| Formula | Space group | Method | Electron effective mass [m_e] |
|---|---|---|---|
| cubic ordered PbS$_{0.5}$Se$_{0.5}$ | #227 | GLLB-SC | 0.18 |